Calculated properties

| compound | case | theory | remark | result |
|---|---|---|---|---|
| CF2O on Ir(111) | - | optB88-vdW//rev-vdW-DF2 | the same calculation in rev-vdW-DF2 missed its lab check | adsorbate binding energy (negative = attractive) -0.49 eV; reaction energy of formation from gaseous H2O, CH4, HF and H2 2.19 eV |
| BCl3/a-SiO2 (4.1 F nm⁻²) | not dissociated, surface concentration 0.69E14 cm-2 | HSE06-D3//r²SCAN+rVV10 | not checked against measurements; one small patch, and a learned potential made the glass; the surface is metastable, as it has a lower form; at best metastable, as a reacted form is lower in r2SCAN+rVV10 | electronic adsorption energy ΔE_ads, exothermic negative -0.55 eV |